Simulation summary

Calculations on a bromine-for-selenium substitution in cristobalite-like GeSe2 [I-42d, #122] with DD-RSH-CAM yield a nearest-neighbor Br-Ge distance (charge state +1) of 2.51 Å, a displacement of Br from the lattice site in charge state +1 of 0.17 Å, a nearest-neighbor Br-Ge distance (charge state -1) of 2.30 Å and a displacement of Br from the lattice site in charge state -1 of 0.26 Å.
Calculations on H2S adsorbed on bare RuO2(110) (coverage 0.85 per nm², intact) with r2SCAN+rVV10 (remark: the slab's magnetism is unchecked; the slab's magnetism is probably much exaggerated; at best metastable, as a reacted form is lower in r2SCAN+rVV10) yield a net Bader charge of the adsorbate of 0.20 e, a work function change upon adsorption of -0.41 eV and an absolute net spin population of the adsorbate from Hirshfeld analysis of 0.00 μB.
With harmonic transition-state theory on optB88-vdW//rev-vdW-DF2, we obtain for O2* dissociation to 2 O* on PF3/Ir(111) at a coverage of 2.9 PF3/nm² (slab cell with a surface area of 1.03 nm²) (remark: the same calculation in rev-vdW-DF2 missed its lab check on clean surfaces' barriers) a log10 of the forward rate constant in s⁻¹ at 200 °C of 12.1, a log10 of the forward rate constant in s⁻¹ at 300 °C of 12.3, a log10 of the forward rate constant in s⁻¹ at 400 °C of 12.4 and a log10 of the backward rate constant in site⁻¹ s⁻¹ at 300 °C and unit coverages of -7.1.
With HSE06 on r2SCAN geometries, we obtain for an O atom (bonded to 2 In and 2 Zn; 2.97 Å from the defect) at an O vacancy holding one H (charge +1; as H on metal; the missing O was bonded to 2 In and 1 Ga; nearest metals In at 2.0 Å, Ga at 2.0 Å, In at 2.1 Å, Ga at 3.0 Å and In at 3.5 Å) in low-density a-InGaZnO4 model with ρ = 5.24 g·cm⁻³ (remark: such values missed their lab check; a learned potential made the glass) a ¹⁷O NMR quadrupolar coupling parameter C_Q of 3.03 MHz.